First-principles data

BaSrZn2SiSn (space group P3m1)
functional: MACE-MPA-0 (machine-learned potential)
formation energy: -0.43 eV per atom

NaCl-type indium phosphide, Y on the In site, 1/16 substitution
functional: HSE06 hybrid DFT
density of states within about 0.4 eV of the Fermi level: 0.393 states/eV per atom